Computed values

According to ωB97M-V//r2SCAN+rVV10, tetramethylethylenediamine adsorbed on α-cristobalite SiO2(101) with 4.9 single silanols per nm² (coverage 0.61 per nm², intact) (remark: the same calculation in r2SCAN+rVV10 missed its lab check) has an E<sub>ads</sub> (negative for stable adsorption) of -1.30 eV.
At the r2SCAN level, N in place of O in the a-HfO<sub>2</sub> stack between W(110) electrodes, with an added 6.2 O/nm² (1.3 Å from the electrode's outer plane at interface 1, at a site bonded to 1 Hf + 2 W, 8.8×10¹³ per cm²) (remark: one site in one model; not checked against measurements) shows a defect formation energy at the electrode Fermi level, referenced to N<sub>2</sub> and O<sub>2</sub> molecules of 2.08 eV.
At the r2SCAN+rVV10 level, NaCl-type Al<sub>0.67</sub>Sc<sub>0.33</sub>N with 4.17% Zn and 4.17% Ti substitution on the cation sublattice (stress-free, one quasi-random Al28Sc16Ti2Zn2N48 cell) (remark: not checked against measurements) shows an a of 4.231 Å.
According to RPBE on rescaled rev-vdW-DF2 geometries, Ni-terminated δ-Ni<sub>2</sub>Si(100) with As substituted for one Si atom 3.1 Å below the surface (axes b < a < c) (remark: the same calculation in rev-vdW-DF2 missed its lab check on pure metals; the clean slab may be magnetic; run without spin, though it may be magnetic) has an energy change on replacing one silicon atom with arsenic drawn from gaseous AsH<sub>3</sub> less 3/2 H<sub>2</sub>, the removed atom going to solid silicon of 0.69 eV.
According to r2SCAN+rVV10, the etch step (*Si)SiH2F + HF(g) + H2O(g) → *SiH + H2O(g) + SiH2F2(g) (HF breaking the last Si-Si back bond, with H2O as the proton's relay) on Si(111), with one H on each top Si atom (1.15 nm² cell) (remark: its k-points omit Γ, so the gap may be too wide) has a calculated initial thin-slab band gap including surface states of 1.43 eV and a calculated thin-slab E<sub>gap</sub> incl. surface states after reaction and desorption of any volatile product of 1.43 eV.
According to r2SCAN on r2SCAN+rVV10 geometries, a surface Ir atom (bonded to 9 Ir, and to 2 C of the adsorbate; 0.2 Å above the adsorbate-free surface's top heavy atom) beside intact adsorbed acetylacetone (enol) on adsorbate-free Ir (111) facet (coverage 0.98 per nm²) has a ground-state Bader charge of Ir of 0.04 e and a Q<sub>Bader</sub> of Ir (final state, incl. core-hole charge) of -0.12 e.
According to LAK on r2SCAN geometries, an In atom (neighbours O at 2.10, 2.11, 2.12, 2.16 and 2.21 Å; nearest metal Zn at 2.92 Å; 2.45 Å from the defect) at an O vacancy (charge +1; the missing O was bonded to 1 In, 2 Ga and 1 Zn; nearest metals Ga at 1.8 Å, Zn at 2.3 Å, Ga at 2.4 Å, In at 2.5 Å and Ga at 3.6 Å) in amorphous In-Ga-Zn-O (In:Ga:Zn = 1:2:1) (remark: not checked against measurements; a learned potential made the glass; the isotropic part lacks core polarization; this form is never the stable one in HSE06) has a ¹¹⁵In Fermi contact hyperfine coupling of 52.0 MHz, a ¹¹⁵In hyperfine coupling tensor principal component (smallest in magnitude) of 46.0 MHz, a ¹¹⁵In A-tensor principal value (middle by absolute value) of 47.0 MHz and a principal ¹¹⁵In hyperfine coupling constant of greatest magnitude of 64.0 MHz.
According to B3LYP-D4/C-PCM with no outer waters, aqueous [VCl2(H2O)4]⁺ (octahedral, triplet) has a distance from the most positive H to its bonded O atom of 0.973 Å, a ZPVE of 267.4 kJ/mol and a number of atoms coordinated to V of 6.